DFT results

r2SCAN shifted to the HSE06 gap gives Gd3NSe3 (Pnma, No. 62) a refractive index na at 589 nm of 2.96, a refractive index along the b axis at 589 nm of 2.96 and an index of refraction along c at a wavelength of 589 nm of 2.94.
r2SCAN shifted to the HSE06 gap gives the sodium cerium yttrium sulfide Na3CeY2S6 (C2/m, No. 12) an index of refraction at 589 nm for light polarized perpendicular to the ab-plane of 2.03, a refractive index na at 589 nm of 2.14 and a refractive index along the b axis at 589 nm of 2.14.
r2SCAN+U+rVV10 shifted to the HSE06 gap gives the cesium potassium nickel chloride CsKNi2Cl8 (R-3, No. 148) a no(589 nm) of 1.98 and an index of refraction along c at a wavelength of 589 nm of 1.97.
r2SCAN+rVV10 shifted to the HSE06 gap gives OsSe2Cl12 (Fdd2, No. 43) a refractive index na at 589 nm of 2.41, a refractive index along the b axis at 589 nm of 2.42 and an index of refraction along c at a wavelength of 589 nm of 2.49.
r2SCAN+rVV10 shifted to the HSE06 gap gives C10H11N3O2S (Cc, No. 9) a refractive index n for 589 nm light polarised at 40° to the c axis of 1.61, a refractive index along the b axis at 589 nm of 1.86 and a refractive index for 589 nm light polarised at an angle of 33° to the a-axis of 1.96.
r2SCAN+U shifted to the HSE06 gap gives the cobalt aluminum fluoride CoAl2F9 (C2/m, No. 12) a refractive index for 589 nm light polarised at an angle of 33° to the a-axis of 1.43, a refractive index n for 589 nm light polarised at 33° to the c axis of 1.46 and a RI at 589 nm (vibration direction 3° from b) of 1.46.
r2SCAN+rVV10 shifted to the HSE06 gap gives the radium calcium bismuth oxide Ra2Ca2Bi2O (I4/mmm, No. 139) a no(589 nm) of 3.32 and an index of refraction along c at a wavelength of 589 nm of 3.59.
r2SCAN+rVV10 shifted to the HSE06 gap gives PbIn2Br6 (R3) a no(589 nm) of 2.26 and an index of refraction along c at a wavelength of 589 nm of 2.24.
r2SCAN+rVV10 shifted to the HSE06 gap gives the potassium platinum arsenide K4PtAs2 (R-3m, No. 166) a no(589 nm) of 1.76 and an index of refraction along c at a wavelength of 589 nm of 1.08.
r2SCAN+rVV10 shifted to the HSE06 gap predicts that C9H8INO2S (P-1, No. 2) has a refractive index for 589 nm light polarised at an angle of 36° to the a-axis of 1.60, a RI at 589 nm (vibration direction 26° from b) of 1.97 and a refractive index n for 589 nm light polarised at 37° to the c axis of 2.13.
r2SCAN+U shifted to the HSE06 gap predicts that Fe3Cm(BO3)4 (R32) has a no(589 nm) of 2.04 and an index of refraction along c at a wavelength of 589 nm of 1.96.
r2SCAN shifted to the HSE06 gap predicts that the sodium protactinium sulfide Na3PaS4 (Cmmm, No. 65) has a refractive index na at 589 nm of 2.16, a refractive index along the b axis at 589 nm of 2.45 and an index of refraction along c at a wavelength of 589 nm of 2.38.
r2SCAN+rVV10 shifted to the HSE06 gap predicts that the dysprosium bromide DyBr3 (C2/m, No. 12) has an index of refraction at 589 nm for light polarized perpendicular to the ab-plane of 1.89, a refractive index na at 589 nm of 1.92 and a refractive index along the b axis at 589 nm of 1.92.
r2SCAN shifted to the HSE06 gap predicts that CsP3O8 (P-3, No. 147) has a no(589 nm) of 1.61 and an index of refraction along c at a wavelength of 589 nm of 1.63.
r2SCAN shifted to the HSE06 gap predicts that KYS2O8 (P-3, No. 147) has a no(589 nm) of 1.56 and an index of refraction along c at a wavelength of 589 nm of 1.59.
r2SCAN+rVV10 shifted to the HSE06 gap predicts that the rubidium potassium gold oxide Rb2KAuO2 (Pnnm, No. 58) has a refractive index na at 589 nm of 1.95, a refractive index along the b axis at 589 nm of 1.94 and an index of refraction along c at a wavelength of 589 nm of 1.87.
r2SCAN shifted to the HSE06 gap + SOC predicts that intermetallic RbNaTlBi (R3m, No. 160) has a no(589 nm) of 3.24 and an index of refraction along c at a wavelength of 589 nm of 2.93.
r2SCAN+rVV10 shifted to the HSE06 gap gives the rubidium gallium sulfide RbGaS2 (C2/c, No. 15) an index of refraction at 589 nm for light polarized perpendicular to the ab-plane of 2.11, a refractive index along the b axis at 589 nm of 2.13 and a refractive index na at 589 nm of 2.13.
r2SCAN shifted to the HSE06 gap predicts that CaHfAs2O8 (C2/m, No. 12) has a refractive index along the b axis at 589 nm of 1.75, a refractive index na at 589 nm of 1.77 and an index of refraction along c at a wavelength of 589 nm of 1.79.
r2SCAN+rVV10 shifted to the HSE06 gap predicts that the cadmium zinc selenide CdZnSe2 (P-4m2, No. 115) has a no(589 nm) of 2.74 and an index of refraction along c at a wavelength of 589 nm of 2.80.
r2SCAN+rVV10 shifted to the HSE06 gap gives the potassium platinum telluride KPt2Te3 (R-3m, No. 166) a no(589 nm) of 4.75 and an index of refraction along c at a wavelength of 589 nm of 3.09.
r2SCAN shifted to the HSE06 gap gives the cesium sodium lithium fluoride CsNa2LiF4 (Cmcm, No. 63) a refractive index na at 589 nm of 1.45, a refractive index along the b axis at 589 nm of 1.44 and an index of refraction along c at a wavelength of 589 nm of 1.43.
r2SCAN+U shifted to the HSE06 gap gives CrMoO4Cl (C2/m) a RI at 589 nm (vibration direction 11° from b) of 2.08, a refractive index for 589 nm light polarised at an angle of 23° to the a-axis of 2.09 and a refractive index n for 589 nm light polarised at 10° to the c axis of 2.12.
r2SCAN+rVV10 shifted to the HSE06 gap predicts that Ca2Al(OH)6I·2H2O (P1, No. 1) has a refractive index for 589 nm light polarised at an angle of 4° to the a-axis of 1.63, a refractive index n for 589 nm light polarised at 55° to the c axis of 1.64 and a refractive index n for 589 nm light polarised at 35° to the c axis of 1.66.
r2SCAN+U+rVV10 shifted to the HSE06 gap gives CoCl2·4H2O (P21/c, No. 14) a refractive index for 589 nm light polarised at an angle of 18° to the a-axis of 1.63, a refractive index along the b axis at 589 nm of 1.64 and a refractive index n for 589 nm light polarised at 38° to the c axis of 1.68.
r2SCAN shifted to the HSE06 gap gives ScCuCaSeS2 (Cmcm, No. 63) a refractive index na at 589 nm of 2.89, a refractive index along the b axis at 589 nm of 2.79 and an index of refraction along c at a wavelength of 589 nm of 3.01.
r2SCAN+U+rVV10 shifted to the HSE06 gap gives the magnesium nickel iodide Mg2NiI6 (P-31m, No. 162) a no(589 nm) of 2.25 and an index of refraction along c at a wavelength of 589 nm of 2.18.
r2SCAN shifted to the HSE06 gap gives the cesium cerium neptunium oxide Cs2CeNp3O12 (R-3m, No. 166) a no(589 nm) of 2.07 and an index of refraction along c at a wavelength of 589 nm of 2.09.
r2SCAN+rVV10 shifted to the HSE06 gap gives C14H14Cl2N2O4 (P-1, No. 2) a refractive index for 589 nm light polarised at an angle of 42° to the a-axis of 1.68, a RI at 589 nm (vibration direction 48° from b) of 1.74 and a refractive index n for 589 nm light polarised at 35° to the c axis of 1.77.
r2SCAN shifted to the HSE06 gap predicts that Rb2OsO2F4 (C2/m) has a refractive index n for 589 nm light polarised at 38° to the c axis of 1.58, a refractive index along the b axis at 589 nm of 1.60 and a refractive index for 589 nm light polarised at an angle of 39° to the a-axis of 2.12.
r2SCAN shifted to the HSE06 gap + SOC gives Pb2P2O7 (P-1) a refractive index n for 589 nm light polarised at 43° to the c axis of 1.94, a RI at 589 nm (vibration direction 16° from b) of 1.95 and a refractive index for 589 nm light polarised at an angle of 43° to the a-axis of 1.97.
r2SCAN shifted to the HSE06 gap + SOC predicts that PbB2F8 (C2/m, No. 12) has an index of refraction at 589 nm for light polarized perpendicular to the ab-plane of 1.53, a refractive index na at 589 nm of 1.54 and a refractive index along the b axis at 589 nm of 1.54.